With PBE0-D3(BJ)//ωB97X-D3(BJ), we obtain for cleavage of the Y(NCO)2–NCO bond in gas-phase Y(NCO)3 (remark: not checked against measurements) a bond dissociation energy at 0 K of 5.21 eV.
Calculations on the gas-phase dissociation Ge(NH2)(dmamp) → Ge(dmamp) + NH2 (dmamp: 1-dimethylamino-2-methyl-2-propoxo) with ωB97M-V//ωB97X-D3(BJ) (remark: not checked against measurements) yield a bond dissociation energy at 0 K of 3.52 eV.
With PBE0-D3(BJ)//ωB97X-D3(BJ), we obtain for the isolated W(CO)4(py) complex splitting into W(CO)4 and pyridine (py: pyridine) (remark: not checked against measurements) a bond dissociation energy at 0 K of 1.78 eV.
With PBE0-D3(BJ)//ωB97X-D3(BJ), we obtain for the gas-phase dissociation GaMe3(py) → GaMe2(py) + CH3 (py: pyridine) (remark: not checked against measurements) a bond dissociation energy at 0 K of 2.88 eV.
Calculations on the gas-phase dissociation B(NH2)(NHtBu)2 → B(NHtBu)2 + NH2 with r2SCAN-D4//ωB97X-D3(BJ) (remark: not checked against measurements) yield a bond dissociation energy at 0 K of 4.79 eV.
Calculations on the gas-phase dissociation Cu(OH)(iPr-amd) → Cu(iPr-amd) + OH (iPr-amd: N,N'-diisopropylacetamidinato) with r2SCAN-D4//ωB97X-D3(BJ) (remark: not checked against measurements) yield a bond dissociation energy at 0 K of 3.58 eV.
Calculations on cleavage of the Co(CO)3–SiH3 bond in gas-phase Co(SiH3)(CO)3 with CCSD(T)//ωB97X-D3(BJ) (remark: not checked against measurements; some of this molecule's thresholds have a large triples correction; spin-contaminated) yield a bond dissociation energy at 0 K of 2.70 eV.
With CCSD(T)//ωB97X-D3(BJ), we obtain for the gas-phase dissociation AlMe3(NMe3) → AlMe2(NMe3) + CH3 (remark: not checked against measurements) a bond dissociation energy at 0 K of 3.68 eV.